DFT results

Q: What does r²SCAN give for Sr₂Ti₆O₁₃ in C2/m?
A: The calculated minimum direct band gap is 0.27 eV.

Task: estimate the r²SCAN result for the (101) surface of Sc2SnO in Pnma.
Answer: E_surf 1.04 J/m²

Task: estimate the r²SCAN result for SrCe₂N₃(101̄4) in P6₃/mmc.
Answer: E_vac − EF 2.24 eV

Task: estimate the r²SCAN+U, Reuss's bound at 300 K result for EuCu₃O₄ in Pm3̄n.
Answer: KR (300 K, r2SCAN+U) 156.0 GPa

Task: estimate the strained cells' levels (r²SCAN, without spin-orbit coupling) result for TlSnSe₃ in P1̄.
Answer: valence-band deformation potential 1.4 eV

Q: What does r²SCAN+rVV10 give for Bi₂Ta₃S₆ in P6₃/mcm?
A: The ρ_calc is 7.78 g cm⁻³, the energy above the convex hull of competing phases is -34 meV atom⁻¹, the E_coh is 5.45 eV per atom and the density of states at the Fermi level is 0.30 per eV per atom.

Task: estimate the HSE result for Ba₂GeP₂ in P2₁/c.
Answer: calculated minimum direct band gap 1.19 eV, calculated E_gap with SO coupling 0.94 eV, ρ_calc 4.57 g cm⁻³ and energy above the convex hull of competing phases -11 meV atom⁻¹

Q: What does derived from AMSET without the carriers' screening of phonons (r²SCAN's bands fitted to HSE06's, with spin-orbit coupling), and from the phonons' Boltzmann equation (r²SCAN) give for Ag₂CdSiS₄ in I4̄2m?
A: The maximum p-type thermoelectric figure of merit at 300 K (calculated κL) is 0.208.

Q: What does r²SCAN give for NbIrSi in Pnma?
A: The elastic shear modulus is 134 GPa and the modulus of elasticity in tension is 344 GPa.

Task: estimate the r²SCAN result for Li₂AgGa₂(112̄0) in R3̄m.
Answer: E_surf 0.71 J/m²

Task: estimate the a model fitted to full electron-phonon transport (PBEsol, on bands fitted to HSE06's, with spin-orbit coupling) result for Ga₂SiTe in P4̄m2 (carriers: electrons).
Answer: optimized power factor S²σ for electron doping (directional mean, model calibrated on full matrix elements) 13 μW/(cm K²)

Q: What does r²SCAN give for Mn₇PdN₂ in P4/mmm (remark: the magnetic order is undecided)?
A: The highest magnetic moment on any atom is 4.26 Bohr magnetons, the spontaneous magnetization is 0.93 T, the magnitude of the spin polarization at the Fermi level is 40 % and the E(lowest non-FM order) − E(FM) is -147 meV per magnetic atom.

Task: estimate the r²SCAN+rVV10 result for Nd₃InS₆(100) in Pnnm.
Answer: E_surf 0.92 J/m²

Q: What does r²SCAN+rVV10 give for VNiAs in Pnma?
A: The bulk modulus K is 158 GPa.

Q: What does r²SCAN give for Mg₃CdO₄(120) in Pmn2₁?
A: The E_surf is 1.32 J/m².

Task: estimate the DD-r²SCANH with spin-orbit coupling result for GaAlSb2 in R3m.
Answer: calculated band gap Eg 0.83 eV

Task: estimate the Boltzmann equation in the hybrid HSE06 result for Li₃Ni₅O₁₀ in P1̄ (temperature: 300) (remark: without scattering by spins, k-mesh untested).
Answer: directionally averaged HSE06 κL at 300 K 7.65 W/(m·K), smallest eigenvalue of κ_lat (HSE06, phonon BTE, T = 300 K) 1.79 W/(m·K) and lattice thermal conductivity anisotropy ratio κ_max/κ_min at 300 K (BTE, HSE06) 6.80

Task: estimate the HSE result for Cu6ZnFe2Ge3S12 in I-4.
Answer: calculated band gap Eg 1.89 eV

Task: estimate the DFT-LDA result for In5Bi3 in I4/mcm.
Answer: ρ_calc 9.25 g cm⁻³, energy above the convex hull of competing phases 25 meV atom⁻¹ and density of states at the Fermi level 0.48 per eV per atom

Task: estimate the r²SCAN result for LaSc2O4 in Cmcm.
Answer: elastic shear modulus 88 GPa and modulus of elasticity in tension 225 GPa

Q: What does G0W0 from r²SCAN give for CsPd4Sb12 in Im-3?
A: The excited-electron lifetime at 2 eV from one-shot GW is 7.1 fs, the inelastic mean free path (IMFP) of 2 eV electrons from G₀W₀ is 3.1 nm, the inelastic mean free path (IMFP) of 5 eV electrons from G₀W₀ is 1.4 nm, the inelastic lifetime τ of 2 eV holes in the G0W0 approximation is 11.5 fs and the hole IMFP at 2 eV (G0W0) is 3.2 nm.

Q: What does r²SCAN give for calcium metagermanate in R3̄?
A: The elastic shear modulus is 71 GPa and the modulus of elasticity in tension is 185 GPa.
When CaGeO3 (perovskite, Pnma) is measured, the shear modulus is 109 GPa (isotropic aggregate).

Q: What does r²SCAN, from the optical spectrum give for NbCuGe in Pnma?
A: The Drude plasma frequency is 1.97 eV.

Task: estimate the r²SCAN+rVV10 result for Cd5SeS4 in Cmc21.
Answer: cell volume per atom 25.7 Å³/atom